perovskite calcium hafnium sulfide by r2SCAN -> electron density of states mass 0.67 m_e, effective density of conduction states at 300 K 1.4e+19 per cm³, distance to the next conduction band 0.00 eV, hole mass 0.52 m_e, hole density of states mass 0.58 m_e, effective density of valence states at 300 K 1.1e+19 per cm³
monoclinic potassium calcium manganese chloride KCaMnCl$_6$ (C2/c, #15) by r²SCAN+U+rVV10 -> electron density of states mass 8.2 m_e, effective density of conduction states at 300 K 5.9e+20 per cm³, distance to the next conduction band of its spin 0.00 eV, distance to the conduction bottom of the other spin 2.67 eV, hole mass 15 m_e, hole density of states mass 6.2 m_e
trigonal Br6 Ge1 Rb1 Sb1 (P312, #149) by r²SCAN+rVV10 -> electron density of states mass 0.79 m_e, effective density of conduction states at 300 K 1.8e+19 per cm³, distance to the next conduction band 0.33 eV, hole mass 8.7 m_e, hole density of states mass 11 m_e, effective density of valence states at 300 K 9.3e+20 per cm³
monoclinic lithium protactinium bromide LiPaBr$_6$ (C2/m, #12) by r²SCAN+rVV10 -> electron density of states mass 36 m_e, effective density of conduction states at 300 K 5.4e+21 per cm³, distance to the next conduction band 0.14 eV, hole mass 2.4 m_e, hole mass within layers 1.9 m_e, hole density of states mass 3.8 m_e